Relaxed structures from a DFT study of C on In's site at the P core of the 90° Shockley partial in InP (F-43m)

They can include metastable forms and reference structures, such as a clean host or a free molecule. Learned potentials proposed many of the starting structures, and made any amorphous part.

The defect in the dipole's cell (CIn287P288, charge +1), relaxed in r2SCAN:
576
Lattice="20.4103 -20.5032 0.021 22.9027 20.5032 -0.0398 0 0 16.707" pbc="T T T"
P 11.417 -10.689 0.018
P 25.869 -10.654 0.008
In 21.092 -9.826 0.006
In 28.27 -9.819 0.011
P 21.143 -7.264 0.007
P 28.286 -7.267 0.028
In 8.952 -6.38 0.014
In 23.554 -6.401 0.01
P 8.852 -3.822 0.014
P 16.491 -3.849 -0.003
P 23.693 -3.839 0.012
In 18.938 -2.991 0.005
In 26.097 -2.96 0.026
P 19.37 -0.455 -0.004
In 8.183 0.408 0.042
P 36.865 2.931 -0.013
P 22.069 2.99 -0.004
P 15.006 3.112 -0.01
In 17.378 3.917 0
In 24.485 3.866 0
P 31.884 6.317 0.03
P 24.598 6.42 -0.006
P 17.439 6.459 -0.003
In 34.303 7.227 -0.013
In 19.833 7.291 -0.009
In 27.019 7.263 0.003
P 12.645 9.808 -0.004
P 19.839 9.839 -0.015
P 27.053 9.823 -0.012
In 22.235 10.697 -0.023
In 29.476 10.67 0.001
P 29.442 13.235 -0.023
In 30.677 -6.428 0.077
P 30.732 -3.869 0.093
P 3.534 -0.445 0.065
In 31.858 3.728 0.098
In 14.549 0.6 0.205
In 33.127 -3.049 0.267
P 33.928 -0.61 0.934
In 12.055 0.603 1.458
P 36.006 -0.631 1.744
P 12.759 -3.727 1.933
In 12.676 -6.31 2.032
In 25.378 0.447 2.024
In 40.85 0.44 2.028
P 11.425 3.044 2.017
In 6.748 3.893 2.034
In 13.783 3.956 2.046
In 9.057 7.285 2.035
P 18.556 13.238 2.03
In 20.949 14.096 2.037
P 20.775 16.65 1.982
In 23.18 17.505 2.012
P 22.846 20.056 2.044
P 17.62 -17.514 2.079
In 20.031 -16.654 2.091
P 19.91 -14.099 2.093
P 27.079 -14.064 2.075
In 15.03 -13.274 2.098
In 22.315 -13.246 2.096
P 15.039 -10.694 2.094
P 22.282 -10.688 2.095
P 29.442 -10.679 2.091
In 31.849 -9.897 2.1
In 10.217 -9.779 2.112
In 17.466 -9.831 2.097
In 24.68 -9.825 2.1
P 31.838 -7.363 2.121
P 17.524 -7.262 2.103
P 24.712 -7.269 2.104
P 10.235 -7.19 2.099
In 19.951 -6.41 2.1
In 27.107 -6.424 2.113
P 27.205 -3.865 2.119
P 5.217 -3.825 2.096
P 20.104 -3.847 2.108
In 36.495 -3.15 2.051
In 22.529 -2.971 2.103
In 7.64 -2.926 2.138
In 15.288 -2.935 2.065
P 30.045 -0.508 2.058
P 15.916 -0.445 2.115
P 22.941 -0.429 2.076
In 4.783 0.426 2.132
In 18.286 0.43 2.109
P 4.388 2.971 2.071
P 18.507 2.986 2.083
P 25.701 2.992 2.079
In 35.543 3.715 2.08
In 28.158 3.819 2.09
In 20.901 3.858 2.089
P 35.507 6.312 2.069
P 21.005 6.413 2.08
P 28.242 6.385 2.085
P 13.838 6.487 2.086
In 30.682 7.216 2.125
In 16.233 7.308 2.067
In 23.406 7.282 2.084
P 23.435 9.84 2.069
P 30.709 9.802 2.089
P 16.218 9.86 2.055
In 18.62 10.684 2.06
In 25.847 10.696 2.074
P 25.81 13.257 2.056
In 28.228 14.116 2.068
In 34.217 -6.53 2.17
In 29.594 -3.042 2.181
P 7.24 -0.385 2.259
P 33.028 2.884 2.256
P 34.143 -3.998 2.357
In 32.347 0.425 2.681
P 12.328 -0.427 3.844
P 39.573 -0.44 4.048
In 37.097 0.425 3.984
P 37.7 -3.908 4.143
In 11.64 -2.894 4.086
In 28.828 0.43 4.083
P 14.921 2.981 4.119
P 36.852 2.967 4.145
P 7.872 3.099 4.146
In 39.292 3.834 4.124
In 17.306 3.854 4.149
In 10.253 3.953 4.104
P 10.251 6.489 4.125
P 19.817 9.818 4.143
In 22.214 10.686 4.149
P 22.164 13.243 4.124
In 17.393 14.043 4.147
In 24.569 14.095 4.135
P 24.415 16.65 4.108
In 19.634 17.521 4.097
P 21.229 -17.524 4.177
In 23.627 -16.664 4.185
P 16.278 -14.109 4.179
P 23.505 -14.11 4.184
In 18.698 -13.251 4.181
In 25.897 -13.252 4.18
P 11.424 -10.686 4.195
P 18.678 -10.69 4.182
P 25.851 -10.7 4.185
In 28.245 -9.871 4.184
In 13.839 -9.776 4.174
In 21.091 -9.834 4.185
P 21.141 -7.273 4.187
P 28.246 -7.33 4.194
P 13.869 -7.19 4.153
In 30.66 -6.599 4.219
In 16.321 -6.373 4.189
In 23.545 -6.404 4.193
In 9.03 -6.253 4.188
P 30.634 -4.077 4.229
P 16.447 -3.806 4.197
P 23.687 -3.847 4.196
P 9.065 -3.643 4.194
In 3.924 -2.998 4.168
In 18.92 -2.973 4.199
In 26.089 -2.982 4.213
P 3.56 -0.449 4.189
P 19.367 -0.436 4.238
P 26.443 -0.438 4.161
In 1.149 0.428 4.15
In 14.716 0.411 4.174
In 21.799 0.437 4.198
P 29.356 2.948 4.203
P 22.081 2.989 4.177
In 24.502 3.857 4.172
P 31.881 6.348 4.247
P 17.397 6.412 4.153
P 24.613 6.419 4.168
In 34.314 7.23 4.165
In 12.646 7.301 4.17
In 19.797 7.263 4.157
In 27.035 7.277 4.17
P 12.638 9.835 4.182
P 27.078 9.846 4.16
In 15.049 10.619 4.182
In 29.505 10.714 4.171
P 15.026 13.153 4.201
P 29.509 13.3 4.152
In 31.852 3.772 4.345
In 8.351 0.584 4.387
In 32.924 -3.125 4.462
P 32.258 -0.641 5.14
In 10.858 0.614 5.617
P 30.187 -0.636 5.982
P 36.136 -0.514 6.117
In 40.832 0.432 6.135
In 36.52 -3.065 6.23
P 11.419 3.055 6.173
In 13.796 3.889 6.193
P 13.828 6.435 6.245
P 20.987 6.411 6.25
In 9.062 7.286 6.227
In 23.395 7.275 6.248
P 23.423 9.835 6.24
In 18.634 10.648 6.24
In 25.838 10.684 6.243
P 18.603 13.195 6.218
P 25.795 13.245 6.227
In 20.975 14.096 6.218
In 28.214 14.098 6.23
P 20.831 16.654 6.193
In 23.219 17.519 6.208
P 22.862 20.071 6.189
P 17.605 -17.52 6.256
In 20.022 -16.664 6.265
P 19.905 -14.105 6.272
P 27.082 -14.064 6.282
In 22.312 -13.251 6.274
In 15.076 -13.229 6.269
P 15.059 -10.66 6.258
P 22.28 -10.692 6.276
P 29.451 -10.674 6.272
In 31.855 -9.87 6.3
In 10.218 -9.779 6.282
In 17.486 -9.817 6.271
In 24.678 -9.827 6.271
P 17.541 -7.255 6.266
P 24.714 -7.273 6.281
P 31.851 -7.333 6.324
P 10.233 -7.19 6.276
In 34.251 -6.539 6.313
In 19.968 -6.404 6.28
In 27.116 -6.446 6.288
In 12.673 -6.318 6.263
P 27.209 -3.893 6.305
P 5.194 -3.849 6.252
P 20.135 -3.846 6.281
P 12.742 -3.729 6.267
In 29.606 -3.13 6.318
In 22.57 -2.979 6.308
In 7.61 -2.94 6.258
In 15.247 -2.941 6.303
P 7.037 -0.439 6.349
P 22.958 -0.436 6.29
In 4.652 0.425 6.313
In 18.137 0.444 6.301
In 25.369 0.457 6.285
P 4.386 2.98 6.261
P 18.464 2.991 6.252
P 25.69 3.002 6.273
In 35.645 3.836 6.28
In 6.755 3.892 6.26
In 20.879 3.852 6.253
In 28.131 3.854 6.265
P 28.232 6.412 6.27
P 35.561 6.397 6.254
In 30.669 7.246 6.32
In 16.229 7.252 6.252
P 16.241 9.793 6.267
P 30.704 9.824 6.272
P 34.208 -4.003 6.427
P 15.665 -0.395 6.39
P 33.226 2.927 6.437
In 33.864 0.453 6.819
P 10.703 -0.415 8.046
In 29.156 0.437 8.218
In 37.376 0.388 8.15
P 13.897 -7.24 8.33
P 37.702 -3.94 8.304
In 11.289 -2.928 8.269
P 39.764 -0.456 8.264
P 26.67 -0.428 8.299
P 36.883 2.921 8.343
P 7.937 2.992 8.333
P 22.058 2.996 8.347
P 29.397 2.974 8.333
P 14.942 3.137 8.338
In 39.295 3.846 8.32
In 10.284 3.921 8.267
In 17.358 3.901 8.348
In 24.479 3.872 8.348
P 24.591 6.426 8.345
P 10.252 6.461 8.314
In 34.307 7.236 8.347
In 12.65 7.273 8.335
In 19.817 7.283 8.343
P 19.829 9.834 8.341
P 27.05 9.829 8.34
In 22.227 10.696 8.331
P 29.444 13.247 8.331
P 22.174 13.253 8.318
In 17.404 14.023 8.299
In 24.581 14.104 8.319
P 24.447 16.661 8.303
In 19.636 17.49 8.295
P 21.223 -17.522 8.356
In 23.618 -16.656 8.365
P 16.285 -14.097 8.361
P 23.514 -14.096 8.363
In 18.706 -13.239 8.364
In 25.894 -13.195 8.354
P 11.418 -10.681 8.375
P 18.686 -10.675 8.364
P 25.879 -10.646 8.36
In 13.845 -9.813 8.353
In 21.103 -9.819 8.367
In 28.28 -9.809 8.356
P 21.164 -7.256 8.372
P 28.316 -7.258 8.372
In 8.957 -6.371 8.366
In 16.338 -6.406 8.357
In 23.578 -6.39 8.38
In 30.714 -6.42 8.406
P 30.836 -3.861 8.424
P 8.862 -3.806 8.365
P 16.486 -3.845 8.355
P 23.772 -3.829 8.397
In 3.959 -2.984 8.355
In 18.935 -2.989 8.362
In 26.207 -2.966 8.433
P 3.545 -0.443 8.423
P 19.348 -0.448 8.353
In 1.116 0.427 8.352
In 8.249 0.43 8.403
In 21.763 0.448 8.35
P 31.892 6.32 8.405
P 17.418 6.444 8.354
In 27.015 7.268 8.356
P 12.645 9.811 8.357
In 15.049 10.62 8.359
In 29.473 10.68 8.357
P 15.032 13.151 8.368
In 14.639 0.63 8.502
In 31.888 3.728 8.497
In 33.295 -3.217 8.665
P 33.99 -0.686 9.204
In 11.927 0.627 9.997
P 36.047 -0.69 10.059
P 12.743 -3.745 10.296
P 17.63 -17.509 10.438
In 20.04 -16.646 10.446
P 19.921 -14.09 10.449
P 27.087 -14.045 10.429
In 15.029 -13.28 10.449
P 15.039 -10.698 10.447
P 29.459 -10.652 10.442
In 12.669 -6.33 10.389
In 36.416 -3.254 10.39
In 15.259 -2.966 10.418
In 22.54 -2.967 10.447
P 30.086 -0.469 10.413
P 22.95 -0.424 10.426
In 18.238 0.442 10.448
In 40.852 0.444 10.384
In 25.398 0.452 10.372
P 4.4 2.981 10.427
P 18.482 2.992 10.439
P 25.696 2.998 10.425
P 11.413 3.086 10.383
In 35.542 3.698 10.43
In 28.152 3.819 10.438
In 6.756 3.912 10.397
In 20.887 3.862 10.438
In 13.784 3.971 10.441
P 35.506 6.298 10.419
P 20.993 6.416 10.434
P 28.238 6.386 10.437
P 13.835 6.495 10.444
In 9.063 7.308 10.397
In 23.397 7.284 10.435
P 23.43 9.843 10.424
P 30.704 9.804 10.445
In 18.628 10.675 10.432
In 25.843 10.698 10.428
P 18.571 13.224 10.424
P 25.81 13.26 10.413
In 20.958 14.088 10.41
In 28.228 14.122 10.424
P 20.82 16.644 10.396
In 23.21 17.509 10.394
P 22.848 20.058 10.396
In 22.328 -13.232 10.451
P 22.307 -10.672 10.452
In 10.213 -9.783 10.468
In 17.466 -9.831 10.451
In 24.708 -9.804 10.457
In 31.86 -9.848 10.458
P 17.526 -7.261 10.458
P 31.893 -7.31 10.466
P 10.227 -7.193 10.455
P 24.771 -7.245 10.464
In 19.954 -6.407 10.454
In 27.175 -6.394 10.469
In 34.285 -6.44 10.46
P 5.223 -3.818 10.455
P 20.112 -3.843 10.458
P 27.415 -3.841 10.521
In 7.645 -2.919 10.492
P 15.829 -0.449 10.481
In 4.8 0.435 10.482
In 30.677 7.22 10.484
In 16.242 7.286 10.45
P 16.234 9.828 10.464
In 29.857 -3.002 10.595
P 7.268 -0.373 10.602
P 33.054 2.772 10.637
P 34.084 -3.991 10.879
In 32.447 0.236 11.002
P 12.352 -0.455 12.282
In 37.075 0.42 12.274
P 39.556 -0.436 12.396
P 21.24 -17.512 12.532
In 23.638 -16.644 12.538
P 16.277 -14.111 12.532
P 23.528 -14.085 12.537
In 18.698 -13.249 12.534
In 25.921 -13.209 12.534
P 11.42 -10.701 12.546
P 18.683 -10.688 12.534
P 25.907 -10.647 12.539
In 13.834 -9.788 12.528
In 21.097 -9.83 12.536
In 28.307 -9.779 12.534
P 21.154 -7.269 12.536
P 13.864 -7.199 12.51
In 16.314 -6.376 12.539
In 23.56 -6.399 12.535
In 9.026 -6.257 12.548
P 37.652 -3.905 12.512
P 16.433 -3.805 12.547
P 23.712 -3.842 12.53
In 3.931 -2.992 12.533
In 18.904 -2.971 12.537
In 26.118 -2.978 12.52
In 11.625 -2.932 12.456
P 3.55 -0.446 12.523
P 26.466 -0.432 12.508
In 1.142 0.438 12.499
In 21.77 0.44 12.528
In 28.864 0.423 12.452
P 14.924 2.992 12.496
P 22.071 2.99 12.52
P 36.854 2.96 12.492
P 7.872 3.108 12.506
In 39.291 3.834 12.478
In 17.316 3.854 12.531
In 24.492 3.86 12.516
In 10.249 3.965 12.507
P 17.402 6.408 12.536
P 24.608 6.42 12.516
P 10.254 6.501 12.484
In 34.307 7.21 12.515
In 12.65 7.311 12.533
In 19.802 7.262 12.525
In 27.031 7.275 12.521
P 12.638 9.847 12.534
P 19.823 9.815 12.515
P 27.076 9.844 12.511
In 22.219 10.682 12.513
In 29.501 10.717 12.525
P 22.169 13.238 12.496
P 29.506 13.301 12.507
In 17.371 14.05 12.522
In 24.572 14.094 12.499
P 24.427 16.649 12.487
In 19.592 17.525 12.465
P 28.383 -7.209 12.551
In 30.83 -6.451 12.591
P 9.055 -3.646 12.555
P 19.325 -0.43 12.574
In 14.727 0.433 12.598
P 29.338 2.944 12.555
P 31.879 6.314 12.591
In 15.038 10.662 12.557
P 14.991 13.2 12.561
In 8.357 0.592 12.746
In 31.835 3.73 12.665
P 31.096 -3.827 12.78
C 32.461 -2.894 13.559
P 32.244 -1.069 13.639
In 10.834 0.597 14.03
P 30.148 -0.673 14.39
P 33.774 -3.709 14.535
In 36.297 -2.983 14.455
P 36.126 -0.443 14.461
In 40.81 0.43 14.485
P 11.435 3.043 14.544
P 22.846 20.076 14.537
P 17.601 -17.52 14.61
In 20.02 -16.664 14.617
P 19.905 -14.106 14.624
P 27.082 -14.057 14.636
In 15.055 -13.253 14.62
In 22.313 -13.251 14.625
P 15.048 -10.68 14.611
P 22.284 -10.692 14.625
P 29.448 -10.66 14.627
In 10.217 -9.787 14.632
In 17.475 -9.827 14.619
In 24.683 -9.83 14.62
P 17.532 -7.263 14.613
P 24.719 -7.278 14.625
P 10.232 -7.196 14.631
In 27.123 -6.464 14.628
In 19.958 -6.409 14.62
In 34.13 -6.361 14.572
In 12.672 -6.32 14.622
P 5.196 -3.852 14.611
P 27.162 -3.914 14.636
P 20.114 -3.849 14.613
P 12.743 -3.73 14.633
In 22.54 -2.976 14.619
In 7.606 -2.929 14.624
P 22.938 -0.435 14.615
In 25.348 0.461 14.611
P 4.382 2.984 14.614
P 18.483 2.983 14.616
P 25.676 3.003 14.616
In 20.889 3.847 14.61
In 28.116 3.85 14.617
In 35.598 3.777 14.616
In 6.749 3.896 14.621
In 13.818 3.882 14.6
P 13.832 6.433 14.6
P 20.997 6.405 14.608
P 28.228 6.407 14.62
P 35.538 6.351 14.604
In 9.059 7.297 14.585
In 16.224 7.275 14.625
In 23.402 7.27 14.605
P 16.231 9.825 14.634
P 23.431 9.828 14.598
P 30.702 9.816 14.618
In 18.631 10.66 14.604
In 25.844 10.679 14.599
P 18.583 13.207 14.592
P 25.8 13.239 14.584
In 20.961 14.098 14.577
In 28.215 14.096 14.589
P 20.802 16.655 14.55
In 23.196 17.523 14.567
In 31.854 -9.881 14.652
P 31.826 -7.341 14.714
In 29.531 -3.149 14.689
In 15.25 -2.925 14.661
P 6.995 -0.437 14.674
In 4.624 0.425 14.651
In 18.127 0.438 14.673
In 30.667 7.239 14.656
P 15.671 -0.385 14.791
P 33.171 2.82 14.755
In 33.816 0.349 15.185
P 10.57 -0.445 16.391
In 37.354 0.405 16.525
P 37.523 -3.899 16.557
In 39.931 -3.016 16.621
In 11.269 -2.916 16.622
P 39.735 -0.453 16.621
P 26.613 -0.433 16.641
In 29.098 0.412 16.613
In 10.287 3.908 16.639
In 17.347 14.061 16.642
P 24.441 16.659 16.648
P 21.216 -17.526 16.708
In 23.61 -16.66 16.717
P 16.277 -14.099 16.713
P 23.508 -14.101 16.715
In 18.699 -13.244 16.713
In 25.889 -13.202 16.711
P 18.677 -10.681 16.713
In 13.842 -9.817 16.705
P 13.897 -7.243 16.685
In 16.338 -6.406 16.708
In 3.952 -2.985 16.706
In 1.106 0.423 16.702
In 21.772 0.442 16.695
P 7.933 2.984 16.681
P 29.372 2.953 16.681
In 39.284 3.846 16.669
P 10.254 6.455 16.66
In 12.655 7.267 16.688
In 15.009 10.724 16.68
P 14.929 13.3 16.664
P 22.177 13.254 16.666
In 24.582 14.102 16.67
